crystal, case, theory, remark, Morse-estimated fundamental ν01 [cm⁻¹]
α-cristobalite SiO2(101) with 4.9 single silanols per nm², "band of the O-H stretch of hydrogen-bonded OH bonded to Si (one mode per cell) at the reacting site after the step O-H* + HfCp2Cl2 → O-Hf(C5H5)2Cl* + HCl, 1.6 nm² cell", r2SCAN+rVV10, such values missed their lab check in r2SCAN+rVV10; the product may have lower forms; rough for a hydrogen-bonded group, 3330